Calculated properties

We ran HSE06 on a (100) film of Pt3Ni (about 8 Å thick) (remark: doubtful) and found that its work function is 5.24 eV. We ran r2SCAN+rVV10 on a (100)-oriented surface of MnPt7Si2 (I4/mmm) (3.9-Å-thick slab) (remark: not the ground state; doubtful: it includes the strain energy of another functional's geometry) and found that its surface energy is 2.22 J/m². When an ultrathin sheet of GaS2 (P-1) (1 ML) is calculated with HSE06+BSE, the binding energy of the lowest direct exciton is 1.175 eV. When a (101)-oriented surface of BaMn2Bi2 (I4/mmm) (12.9-Å-thick slab) is calculated with HSEsol (remark: not the ground state; doubtful), the work function is 4.17 eV. When a (100)-oriented surface of FrNaH2 (P4/nmm) (4.5-Å-thick slab) is calculated with HISS, the ionization energy is 4.69 eV. When Lu3Te2SeH3 (R32) is calculated with PET-OMAD-S (machine-learned potential), the transverse speed of sound in a polycrystal is 2.068 km/s and the elastic Debye temperature is 266.3 K. When a (10-10)-oriented surface of La3NiSn (P6_3/mmc) (6.4-Å-thick slab) is calculated with PBEsol, the calculated band gap is 0.00 eV. We ran PBEsol on Mg3PdGa (Pmmn) and found that its calculated band gap is 0.00 eV.